Computed values

PBEsol on HSE06 geometries run on wurtzite GaN in P63mc, Be on Ga's site next to Ca on Ga's site, charge -1, spin 1/2, about C1 symmetry, nucleus: Ga with 4 N at 1.91 to 1.98 Å, 1.98 Å from the atom with the most spin (remark: the isotropic part lacks core polarization) finished: isotropic ⁶⁹Ga hyperfine coupling a = -69.1 MHz, axial ⁶⁹Ga hyperfine coupling b (A∥ = a + 2b) = -2.51 MHz
G0W0@ωB97X-D3(BJ)//ωB97X-D3(BJ) run on gaseous Si(NCO), name: (isocyanato)silicon (remark: not checked against measurements) finished: binding energy of occupied level 7 (counted from the highest, with levels of like energy grouped) = 17.6 eV, binding energy of occupied level 8 (counted from the highest, with levels of like energy grouped) = 20.2 eV, binding energy of occupied level 9 (counted from the highest, with levels of like energy grouped) = 29.3 eV, binding energy of occupied level 10 (counted from the highest, with levels of like energy grouped) = 34.3 eV
optB88-vdW//rev-vdW-DF2 run on Ru(EtCp)2 adsorbed on Ru(0001) precovered with 3.8 CO per nm², surface cell area 1.59 nm² (remark: the same calculation in rev-vdW-DF2 missed its lab check on clean surfaces) finished: adsorption energy (negative if bound) = -1.81 eV, change in adsorption energy from the clean surface (positive if weaker) = -0.36 eV
optB88-vdW//rev-vdW-DF2 run on the reaction AlH(CH3)2* → AlH(CH3)* + CH3* on Al/Ni-terminated NiAl(110) precovered with 3.7 (Cp) per nm², 1.64 nm² cell (remark: the same calculation in rev-vdW-DF2 missed its lab check on clean surfaces' barriers; the barrier may be far too high, as the path may not begin at the reactant's lowest pose; any barrier to entering the layer is left out) finished: energy of the transition state relative to the gas-phase reactant = -0.65 eV